DFT results

| Compound | Case | Theory | Remark | Lowest segregation energy, referenced to a substitutional site in bulk Ru (negative values favour segregation) [eV] |
|---|---|---|---|---|
| Zn impurity at the (10-13) symmetric tilt boundary with [1-210] tilt axis in hexagonal close-packed Ru | A = 0.67 nm² per solute | GGA-PBEsol | the same calculation in r2SCAN missed its lab check | -0.67 |